With MS-PBEl, we obtain for ordered K0.2Na0.8I(100) (I4/mmm, No. 139) (9.3 Å film) an ionization energy of 5.57 eV.
With r2SCAN, we obtain for LuCuSi(11-20) (P63/mmc, No. 194) (4.1 Å film) an ionization energy of 4.13 eV.
With HISS+SOC, we obtain for orthorhombic cesium permanganate(001) (11.9 Å film) an ionization energy of 8.97 eV.
Calculations on the (001) surface of AuBiO2 (P21/m) (11.8 Å film) with r²SCAN+D3(BJ) yield an ionization energy of 4.90 eV.